Computed values

Calculations on an O atom (bonded to 3 In; 1.97 Å from the defect) at interstitial H (charge -1; as a hydroxyl; nearest metals Ga at 2.4 Å, Ga at 2.4 Å, In at 3.0 Å, In at 3.0 Å and Zn at 3.3 Å) in amorphous phase of In-Ga-Zn-O with 3:1:1 cation stoichiometry with DFT-r2SCAN (remark: such values missed their lab check; a learned potential made the glass; metals trap two of the electrons, and in HSE06 such forms are almost never as stable as charge +1; includes a lasting rearrangement of the glass) yield a ¹⁷O QCC (C_Q) of 4.17 MHz and a quadrupolar asymmetry parameter ηQ of 0.40. With rev-vdW-DF2, we obtain for the band of the antisymmetric C-H stretch of CH3 bonded to N (the lower in wavenumber of 2 such; 2 modes per cell) at the reacting site before the step N-Hf(NH2)(NEtMe)2* + NH3 → N-Hf(NH2)2(NEtMe)* + HNEtMe (earlier: Hf(NEtMe)4 binds at N-H and loses NEtMe as HNEtMe, then NH3 replaces the grafted group's NEtMe with NH2, releasing HNEtMe) on β-Si3N4(0001) with 6.0 NH2 and 6.0 NH per nm² (1.5 nm² cell) a d_avg of the bonds involved in the stretching mode of 1.112 angstrom. With RPBE//rev-vdW-DF2, we obtain for cleavage of SiH3Cl* into SiH3* + Cl* on a CoSi2(111) slab terminated by Si and pre-covered by 1.3 diisopropylacetamidinate per nm² (1.49 nm² cell, iPr-amd: N,N'-diisopropylacetamidinate) (remark: the clean surface's cell may differ in width; it binds differently on the clean surface) a change in transition-state energy from the clean surface, with both energies relative to the gas of 0.73 eV. Calculations on polar orthorhombic (Pca21) HfO2 with La on 6.25% of the cation sites and compensating vacancies on 1.56% of the O sites ((111) film at -1% biaxial strain, one quasi-random Hf30La2O63 cell, uniform polarization reversal with oxygen crossing the cation planes, through Pbcm) with DFT-r2SCAN (remark: not checked against measurements) yield a ΔEsw (switching barrier) of 159.8 meV per formula unit, an energy difference between the reversed and initial states at fixed dopant positions of 9.3 meV per formula unit and a c-axis spontaneous polarization, half the polarization change on switching of 66.7 μC/cm2. With DFT-PBEsol, we obtain for Ru60Al15O25 with an amorphous structure (melt-quenched) (remark: its elements have begun to separate, so it may depend on the cell's size; a learned potential made the glass) a density (ρ) of 8.83 g cm⁻³. Calculations on the V_La–Hf_La pair in hexagonal lanthanum(III) oxide (charge -2, on the O site with 4 La at 2.37 to 2.45 Å) with DFT-r2SCAN (remark: such values missed their lab check, which had only other elements) yield a La 3d XPS binding energy shift from the pristine host (initial-state approximation, one atom 2.3 Å away from the defect center) of -0.22 eV, a La 3d XPS binding energy shift from the pristine host (initial-state approximation, one atom 3.1 Å away from the defect center) of -0.30 eV, a La 3d XPS binding energy shift from the pristine host (initial-state approximation, one atom 3.6 Å away from the defect center) of -0.20 eV, a La 3d XPS binding energy shift from the pristine host (initial-state approximation, one atom 4.7 Å away from the defect center) of -0.24 eV, a La 3d XPS binding energy shift from the pristine host (initial-state approximation, one atom 5.2 Å away from the defect center) of -0.49 eV and a La 3d XPS binding energy shift from the pristine host (initial-state approximation, one atom 5.5 Å away from the defect center) of -0.44 eV. With ωB97X-D3(BJ), we obtain for the transition state for gas-phase oxidative addition of HBr to RhCl(CO) to give RhHBrCl(CO) (triplet path) a magnitude of the imaginary vibrational frequency of 507 cm^-1, a Hirshfeld fragment charge (first reactant) of 0.10 e and a net spin population (α − β) on the first reactant moiety of 1.83. Calculations on a 4-layer stack of MoSi2N4 in AbBcBbA CaAbAaC AbBcBbA BcCaCcB stacking (sites lettered from the bottom, anions in capitals) with r²SCAN+rVV10 yield an interlayer spacing between layers 1 and 2 from the bottom (nearest atomic planes) of 2.991 angstrom, an interlayer spacing between layers 2 and 3 from the bottom (nearest atomic planes) of 2.988 angstrom and an interlayer spacing between layers 3 and 4 from the bottom (nearest atomic planes) of 2.991 angstrom.